Simulation summary

Formula & Space group & Method & Result & lab value \\
\hline
Cl$_4$InTlZn & P2$_1$/m, monoclinic & hybrid DFT (HSE06) & calculated band gap 3.89 eV & - \\
BiSbO3 & Pnnm & r2SCAN+rVV10 & C$_{11}$ 41.5 GPa; C$_{12}$ 18.9 GPa; C$_{13}$ 17.6 GPa; C$_{22}$ 54.0 GPa; C$_{23}$ 16.5 GPa; C$_{33}$ 172 GPa & - \\
Pb(OH)At & Pnma & DFT (r2SCAN) & electric field gradient (EFG) V$_{zz}$ at lead nuclei -12.6 ×10²¹ V/m²; quadrupole asymmetry parameter for lead 0.43; electric field gradient (EFG) V$_{zz}$ at oxygen nuclei 10.5 ×10²¹ V/m²; quadrupole asymmetry parameter for oxygen 0.08; absolute value of the nuclear quadrupole coupling constant of oxygen 6.48 MHz; highest NQR transition frequency for O 1.94 MHz & - \\
CaMn$_2$O$_4$ & Pnma, orthorhombic & r2SCAN+U shifted to the HSE06 gap & index of refraction along a at a wavelength of 589 nm 2.47; b-axis refractive index at 589 nm 2.29; n$_c$(589 nm) 2.64 & CaMn2O4 (marokite, Pbcm): refractive index = 2.1 (single crystal, at 589 nm, least principal value, approximate value), refractive index = 2.42 (single crystal, at 589 nm, greatest principal value, approximate value) \\
Zr3CoNiPdAl3 & P-6 & DFT (r2SCAN) & absolute value of the nuclear quadrupole coupling constant of cobalt 80.7 MHz; highest NQR transition frequency for Co 17.3 MHz; electric field gradient (EFG) V$_{zz}$ at nickel nuclei 3.56 ×10²¹ V/m²; quadrupole asymmetry parameter for nickel 0.02; absolute value of the nuclear quadrupole coupling constant of nickel 13.9 MHz; highest NQR transition frequency for Ni 6.97 MHz & - \\
Cl$_6$LiW & P1, triclinic & r2SCAN+U+rVV10 & unsigned on-site spin magnetic moment (W, w/ SOC) 0.59 μB; total spin magnetic moment with spin-orbit coupling 0.48 μB per formula unit & - \\
Au$_2$Cu$_4$Pt & I4/mmm, tetragonal & DFT (r2SCAN) & plasma frequency 5.77 eV; √⟨v_F²⟩ 7.86 ×10⁵ m/s; product of resistivity and mean free path 12.3 ×10⁻¹⁶ Ω m²; plasma frequency along the direction where it is lowest 5.63 eV; max. plasma freq. 6.03 eV; product of bulk resistivity and mean free path (ρ$_{0λ}$) along the optimal axis 11.0 ×10⁻¹⁶ Ω m² & - \\
Na$_2$RaSn & Pmmn, orthorhombic & DFT (r2SCAN) & lightness in the CIE L*a*b* color space 77; colour parameter a* -1; color parameter b* 3; chroma (C*$_{ab}$) 3 & - \\